Calculated properties

formula & case & theory & remark & result \\
\hline
bare Pt(111) & reaction [C5H4N]* + Ru(tmm)(CO)3 → [C5H4N]Ru(tmm)(CO)2* + CO (Ru(tmm)(CO)3 = tricarbonyl(trimethylenemethane)ruthenium) at a full inhibitor layer of pyridine (bound by pyridine → C5H4N* + ½ H2; 4.2 per nm²), 1.67 nm² cell, gas at 10 Pa & transition-state theory on optB88-vdW//r2SCAN+rVV10 & not checked against measurements; a structure isn't fully relaxed; from a constrained structure, not a true saddle; other bonds change too; the final products' energy is unknown; the top may be a constrained point on the way into the layer; with estimated vibrations & log10 of the net turnover frequency in s⁻¹ at 150 °C, neglecting competing reactions -31.1; log10 of the net turnover frequency in s⁻¹ at 250 °C, neglecting competing reactions -25.5; log10 of the net turnover frequency in s⁻¹ at 350 °C, neglecting competing reactions -21.7 \\
amorphous SiO2 with 4.1 OH per 100 Å² of surface & reaction O-H* + Ni(dmap)2 → O-Ni(dmap)* + Hdmap (Ni(dmap)2 = bis(1-dimethylamino-2-propoxo)nickel), supercell area 1.45 nm², p_gas = 10 Pa & transition-state theory on r2SCAN+rVV10 & this method missed its lab check on sticking probabilities; a spin crossing wasn't calculated; a structure isn't fully relaxed; an unconfirmed saddle; its electronic state is in doubt; one patch of a glass that a learned potential made; the path was followed in a higher electronic state; the slab has a lower form; with estimated vibrations & log10 of the net turnover frequency in s⁻¹ at 150 °C, neglecting competing reactions 1.1; log10 of the net turnover frequency in s⁻¹ at 250 °C, neglecting competing reactions 4.0; log10 of the net turnover frequency in s⁻¹ at 350 °C, neglecting competing reactions 4.1; log10 of the net turnover frequency in s⁻¹ at 450 °C, neglecting competing reactions 4.0 \\
clean TiN(100) surface & reaction [C2H5O]* + Ru(chd)(CO)3 → [C2H5O]Ru(chd)(CO)2* + CO (Ru(chd)(CO)3 = tricarbonyl(1,3-cyclohexadiene)ruthenium) at a full inhibitor layer of ethanol (bound by EtOH → C2H5O* + ½ H2; 6.7 per nm²), supercell area 1.78 nm², p_gas = 10 Pa & transition-state theory on rev-vdW-DF2//r2SCAN+rVV10 & not checked against measurements; from a constrained structure, not a true saddle; its electronic state is in doubt; the final products' energy is unknown; with estimated vibrations & log10 of the net turnover frequency in s⁻¹ at 150 °C, neglecting competing reactions -67.5; log10 of the net turnover frequency in s⁻¹ at 250 °C, neglecting competing reactions -54.9; log10 of the net turnover frequency in s⁻¹ at 350 °C, neglecting competing reactions -46.4 \\
Ru(0001) surface covered by a quarter monolayer of oxygen on hcp sites in a (2×2) pattern & reaction Ru(EtCp)2 → C14H17Ru* + H* (by C-H scission, with the H going to the surface's O; Ru(EtCp)2 = bis(ethylcyclopentadienyl)ruthenium) at a full inhibitor layer of (dimethylamino)trimethylsilane (bound by SiMe3(NMe2) → SiC3H9* + C2H6N*; 1.1 per nm²), supercell area 1.76 nm², p_gas = 10 Pa & transition-state theory on optB88-vdW//r2SCAN+rVV10 & not checked against measurements; from a constrained structure, not a true saddle; the inhibitors move aside, over an unknown barrier; the product can fall back, so it assumes a further step that takes 1 s; with estimated vibrations & log10 of the net turnover frequency in s⁻¹ at 150 °C, neglecting competing reactions -22.6; log10 of the net turnover frequency in s⁻¹ at 250 °C, neglecting competing reactions -21.0; log10 of the net turnover frequency in s⁻¹ at 350 °C, neglecting competing reactions -19.8 \\